Computed values

bare Ta(110), surface Ta atom (bonded to 10 Ta, and to O of the adsorbate; level with the adsorbate-free surface's top heavy atom; one of 2 alike) beside reacted H2O (split into OH (on Ta) and H (on Ta)), coverage 0.81 per nm² by RPBE ΔSCF on r2SCAN+rVV10 geometries (remark: other products may be lower) → core-level Ta 4f7/2 binding energy (from the Fermi level, calibrated to one measured line) 22.03 eV, core-level Ta 4f7/2 binding-energy shift (relative to the substrate's own line) 0.46 eV
slab model of the orthorhombic Pca21 HfO₂ (001) surface (free-standing, 6 cation layers), polar axis [001], 2 HF added to each side of the 26 Å² surface cell, positive and negative refer to the as-cut polarization by HSE06 on r2SCAN+rVV10 geometries (remark: not checked against measurements; the film left that phase as it relaxed, and what it became depends on the search; rough, as the bare film leaves this phase) → energy change from the bare film (per HF taken up, negative if favorable) -1.990 eV
slab model of the orthorhombic Pca21 ZrO₂ (101) surface (free-standing, 8 cation layers), polar axis: c, biaxial strain: +1.5%, adsorbates per 38 Å² cell: 1 OH⁻ (positive face) + 1 H⁺ (negative face) by HSE06 on r2SCAN+rVV10 geometries (remark: this method missed its lab check; sensitive to the arrangement of H; the k-mesh can miss a band edge) → ionisation energy (from the bulk band edge, polarization's positive face) 8.25 eV, ionisation energy (from the bulk band edge, polarization's negative face) 6.59 eV
CoSi(100) slab with Co/Si termination and a CN adsorbate layer, in-plane cell area 1.17 nm² by r2SCAN+rVV10//rev-vdW-DF2 (remark: not checked against measurements; the surface itself rearranges; at best metastable in rev-vdW-DF2; may be far too high, as forms that rebuild the surface were set aside; the slab's lower magnetic state isn't used) → mean formation energy per adsorbate (11.9 per nm², against CH4(g), NH3(g) and H2(g)) 3.30 eV